monoclinic benzene (C6H6), pressurized to 3 GPa
functional: non-SCC DFTB+LJ (tight binding)
remark: doubtful
CBM effective mass: 8.95 m0

Be3STe3Zn (Ima2)
functional: DFT-PBEsol
CBM effective mass: 0.27 m0

MgIn2Se2Te2 (C2), -1.2% biaxial strain in the (001) plane
functional: OFR2
CBM effective mass: 0.17 m0

Cl3Rb (R-3m)
functional: DFT (r2SCAN)
CBM effective mass: 1.77 m0

ordered MoSe0.25Te1.75 (Pm)
functional: r²SCAN+rVV10
remark: doubtful
CBM effective mass: 0.65 m0

CuP2Te6Y (P-31c)
functional: r²SCAN+D3(BJ)
CBM effective mass: 0.76 m0

Sr3Ga3Si2SbO14 (P321)
functional: WC
CBM effective mass: 0.42 m0

C14H14N4O6 (P-1), pressurized to 4.5 GPa
functional: DFT (LDA)
CBM effective mass: 2.60 m0

Cd2Mg4S5Se (P3m1), strained +3% in shear between [11-20] and [0001]
functional: DFT (r2SCAN)
CBM effective mass: 0.27 m0

C5H8F4N2O (C2/c)
functional: TASK
remark: doubtful
CBM effective mass: 3.98 m0

Mg3HgSSe3 (Pm)
functional: LMBJ
CBM effective mass: 0.26 m0

AgInSnTe4 (I-4)
functional: hybrid DFT (HSE06)
CBM effective mass: 0.13 m0